DFT results

V3Cr5 in P4/mmm
functional: PET-OMat-S (machine-learned potential)
lowest optical phonon at the zone centre (negative if imaginary): 78.17 cm⁻¹

NiAs-type BaO in P63/mmc, -2% biaxial strain in the (10-10) plane
functional: AM05
lowest optical phonon at the zone centre (negative if imaginary): 88.29 cm⁻¹

BaAgGa3 in I4mm
functional: hybrid DFT (HSE06)
lowest optical phonon at the zone centre (negative if imaginary): 67.03 cm⁻¹

AgLi2PS4 in I-42m, +4.5% shear strain between [100] and [001]
functional: DFT (PBEsol)
lowest optical phonon at the zone centre (negative if imaginary): 50.29 cm⁻¹